Calculated properties

## rhombohedral Cu2TeI6 in R-3
optB88-vdW results
lowest q = 0 optical phonon frequency ν_opt (minus sign if imaginary): 31.32 cm-1

## C28H26N4S4 in P-1, at 4.5 GPa
rVV10 results
remark: doubtful: the cell isn't fully relaxed
lowest q = 0 optical phonon frequency ν_opt (minus sign if imaginary): 51.69 cm-1